Computed values

| Crystal | Symmetry | System | Functional | Remark | Result |
|---|---|---|---|---|---|
| cubic Ag₃TaS₄ | P-43m | N_S | r2SCAN+rVV10 with HSE06 band edges | further charges may be stable | unpaired electron count at charge 0 1; unpaired electron count at charge -1 0.00 |
| monoclinic HfO2 | P21/c | C on O's site, site 4e at 0.43 0.17 0.66 | r2SCAN with HSE06 band edges | - | unpaired electron count at charge +4 0.00; unpaired electron count at charge +3 1; unpaired electron count at charge +2 0.00; unpaired electron count at charge +1 1; unpaired electron count at charge 0 0.00; unpaired electron count at charge -1 1 |
| kyawthuite (BiSbO₄) | C2/c | V_Sb | r2SCAN with HSE06 band edges | - | unpaired electron count at charge +3 0.00; unpaired electron count at charge +2 1; unpaired electron count at charge +1 0.00; unpaired electron count at charge -1 0.00; unpaired electron count at charge -2 1; unpaired electron count at charge -3 0.00 |
| vacancy-ordered double perovskite Cs₂TeI₆ | - | V_I | r2SCAN+rVV10 with HSE06 band edges | - | unpaired electron count at charge +1 0.00; unpaired electron count at charge 0 1; unpaired electron count at charge -1 0.00 |
| triclinic RbZn₂(HPO₄)(PO₄) | P-1 | Rbᵢ | r2SCAN with HSE06 band edges | further charges may be stable | unpaired electron count at charge +1 0.00; unpaired electron count at charge 0 1 |
| tetragonal Ba₃TiS₅ | I4/mcm | V_S, 4c site (0, 0, 0) | r2SCAN+rVV10 with HSE06 band edges | further charges may be stable | unpaired electron count at charge +2 0.00; unpaired electron count at charge +1 1; unpaired electron count at charge 0 0.00 |
| hexagonal BaHfSi₃O₉ | P-6c2 | Si_Hf | r2SCAN with HSE06 band edges | - | unpaired electron count at charge +1 1; unpaired electron count at charge 0 0.00 |
| HgZnSe2 | Pna21 | interstitial Se | r2SCAN+rVV10 with HSE06 band edges | - | unpaired electron count at charge +2 0.00; unpaired electron count at charge +1 1; unpaired electron count at charge 0 0.00 |
| wurtzite BeTe | P6₃mc | F_Te | r2SCAN with HSE06 band edges | - | unpaired electron count at charge +1 0.00; unpaired electron count at charge 0 1; unpaired electron count at charge -1 0.00 |
| orthorhombic MgNb₂O₆ | Pbcn | Al_Mg | r2SCAN with HSE06 band edges | further charges may be stable | unpaired electron count at charge +1 0.00; unpaired electron count at charge 0 1 |
| tetragonal TiSn₂O₄ | P4₂/mbc | F_O, Wyck. 8h, x/a = 0.1, y/b = 0.62, z/c = 0 | r2SCAN with HSE06 band edges | - | unpaired electron count at charge +1 0.00; unpaired electron count at charge 0 1 |
| monoclinic InSiSe₃ | C2/m | N_Se, 4i site at (0.14, 0, 0.92) | r2SCAN+rVV10 with HSE06 band edges | - | unpaired electron count at charge +1 0.00; unpaired electron count at charge 0 1; unpaired electron count at charge -1 0.00 |
| orthorhombic Cu₂MgSiSe₄ | Pmn2₁ | Mg_Si | r2SCAN with HSE06 band edges | - | unpaired electron count at charge -1 1; unpaired electron count at charge -2 0.00 |
| monoclinic Cu₂CdSiSe₃S | Cm | P_Si | r2SCAN with HSE06 band edges | - | unpaired electron count at charge +1 0.00; unpaired electron count at charge 0 1; unpaired electron count at charge -1 0.00 |
| cubic C | Fd-3m | Bᵢ | r2SCAN with HSE06 band edges | further charges may be stable | unpaired electron count at charge +1 0.00; unpaired electron count at charge 0 1; unpaired electron count at charge -2 1 |
| monoclinic Ge(SeO₃)₂ | P2₁/c | N_O, 4e (0.28, 0.16, 0.98) | r2SCAN with HSE06 band edges | - | unpaired electron count at charge +3 0.00; unpaired electron count at charge +1 0.00; unpaired electron count at charge 0 1; unpaired electron count at charge -1 0.00 |
| orthorhombic SrSnO₃ | Cmcm | Li_Sr | r2SCAN with HSE06 band edges | further charges may be stable | unpaired electron count at charge 0 1; unpaired electron count at charge -1 0.00 |
| hexagonal BaZn(BO₃)F | P-6 | N_O | r2SCAN with HSE06 band edges | - | unpaired electron count at charge +1 0.00; unpaired electron count at charge 0 1; unpaired electron count at charge -1 0.00 |
| B-Ta₂O₅ | C2/c | Coᵢ | r2SCAN with HSE06 band edges | further charges may be stable | unpaired electron count at charge +4 1; unpaired electron count at charge +3 0.00; unpaired electron count at charge +2 3; unpaired electron count at charge +1 2 |
| monoclinic Li₂SnSe₃ | Cc | V_Sn | r2SCAN+rVV10 with HSE06 band edges | - | unpaired electron count at charge +2 0.00; unpaired electron count at charge +1 1; unpaired electron count at charge 0 0.00; unpaired electron count at charge -2 0.00 |
| tetragonal Al₄C₂SeS | I-4 | N_Se | r2SCAN with HSE06 band edges | further charges may be stable | unpaired electron count at charge 0 1; unpaired electron count at charge -1 0.00 |
| orthorhombic Ba₂AsSe₃Br | Pnma | Br_Se, on the 8d position, fractional coordinates 0.21, 0.0, 0.42 | r2SCAN+rVV10 with HSE06 band edges | - | unpaired electron count at charge +1 0.00; unpaired electron count at charge 0 1; unpaired electron count at charge -1 0.00 |
| monoclinic BeP₂ | C2/c | V_P, 4e (0, 0.07, 0.25) | r2SCAN with HSE06 band edges | further charges may be stable | unpaired electron count at charge +1 0.00; unpaired electron count at charge 0 1; unpaired electron count at charge -1 0.00 |
| trigonal ScTiSbO₆ | P-31c | Ti_Sc | r2SCAN with HSE06 band edges | - | unpaired electron count at charge +1 0.00; unpaired electron count at charge 0 1; unpaired electron count at charge -1 2 |
| K-phase YSiO₂N | C2/c | N_O, Wyckoff site 8f, x = 0.16, y = 0.48, z = 0.7 | r2SCAN with HSE06 band edges | By its imaginary polar vibration the perfect crystal would distort at 0 K, and these numbers are for the undistorted form | unpaired electron count at charge +1 2; unpaired electron count at charge 0 1; unpaired electron count at charge -1 0.00 |
| tetragonal SnF₄ | I4/mmm | O_F, 4c site (0, 0.5, 0) | r2SCAN+rVV10 with HSE06 band edges | further charges may be stable | unpaired electron count at charge +2 1; unpaired electron count at charge 0 1; unpaired electron count at charge -1 0.00 |
| monoclinic NaErO₂ | C2/c | F_O, Wyckoff site 8f, x = 0.21, y = 0.44, z = 0.21 | r2SCAN with HSE06 band edges | further charges may be stable | unpaired electron count at charge +1 0.00; unpaired electron count at charge 0 1 |
| hexagonal GaS | - | F_S | r2SCAN+rVV10 with HSE06 band edges | - | unpaired electron count at charge +1 0.00; unpaired electron count at charge 0 1; unpaired electron count at charge -1 0.00 |
| orthorhombic BaPdS₂ | Cmcm | Hᵢ | r2SCAN+rVV10 with HSE06 band edges | further charges may be stable | unpaired electron count at charge +1 0.00; unpaired electron count at charge 0 1 |
| I-Cu₂WS₄ | - | Ta_W | r2SCAN+rVV10 with HSE06 band edges | further charges may be stable | unpaired electron count at charge 0 1; unpaired electron count at charge -1 0.00 |
| alpha-Si₃N₄ | P31c | V_N, on the 2a site, fractional coordinates 0, 0, 0.29 | r2SCAN with HSE06 band edges | - | unpaired electron count at charge +1 0.00; unpaired electron count at charge 0 1; unpaired electron count at charge -1 0.00; unpaired electron count at charge -2 1; unpaired electron count at charge -3 0.00 |
| rhombohedral Sr₂O(CN₂) | R-3m | Srᵢ | r2SCAN with HSE06 band edges | further charges may be stable | unpaired electron count at charge +2 0.00; unpaired electron count at charge +1 1; unpaired electron count at charge 0 0.00 |